Calculated properties

We ran RPBE on the (001) surface of beta-Co (13.8 Å film) and found that its D(E) averaged from about 0.2 eV below to about 0.2 eV above E_F is 1.125 states/eV per atom, its spin polarisation near the Fermi level is -74.71 % and its largest local magnetic moment (spin contribution) is 1.845 μB.
We ran DFT (PBE) on the (001) surface of HfZr₂N₃ (hafnium zirconium nitride) in Immm (14.6 Å film) and found that its D(E) averaged from about 0.2 eV below to about 0.2 eV above E_F is 0.402 states/eV per atom.
We ran DFT (PBE) on the (100) surface of NbTiO₄ (niobium titanium oxide) in I4̄m2 (5.9 Å film) and found that its D(E) averaged from about 0.2 eV below to about 0.2 eV above E_F is 0.339 states/eV per atom, its spin polarisation near the Fermi level is 24.82 % and its largest local magnetic moment (spin contribution) is 0.240 μB.
When the (101) surface of ThCr2Si2-type SrCo2P2 in I4/mmm (10.6 Å film) is calculated with DFT (PBE), the D(E) averaged from about 0.2 eV below to about 0.2 eV above E_F is 0.636 states/eV per atom.
We ran DFT-LDA on MgLiSn in F-43m and found that its D(E) averaged from about 0.2 eV below to about 0.2 eV above E_F is 0.426 states/eV per atom and its mean carrier speed at the Fermi energy is 8.488 10⁵ m/s.
When the (010) surface of ordered TaW₀.₅Mo₀.₅ in Immm (9.2 Å film) is calculated with DFT (PBEsol), the D(E) averaged from about 0.2 eV below to about 0.2 eV above E_F is 0.765 states/eV per atom.
When a sheet of VS2 in P-3m1 (1 layer) is calculated with r²SCAN+D3(BJ), the D(E) averaged from about 0.2 eV below to about 0.2 eV above E_F is 0.761 states/eV per atom.
We ran DFT (PBEsol) on Y₂AlSi₂ (yttrium aluminum silicide) in Immm and found that its D(E) averaged from about 0.2 eV below to about 0.2 eV above E_F is 0.475 states/eV per atom.